First-principles data

We ran DFT-r2SCAN on WC-type molybdenum phosphide and found that its shear modulus is 146 GPa and its modulus of elasticity is 363 GPa. When Ni8Ir (space group I4/mmm, No. 139) is calculated with DFT-r2SCAN, the shear modulus is 111 GPa and the modulus of elasticity is 287 GPa. When Ti2GaC MAX phase (space group P63/mmc) is calculated with DFT-r2SCAN, the shear modulus is 119.2 GPa and the modulus of elasticity is 283 GPa. We ran DFT-r2SCAN on MgCr2Se4 (space group Fd-3m, No. 227) and found that its shear modulus is 29 GPa and its modulus of elasticity is 77 GPa.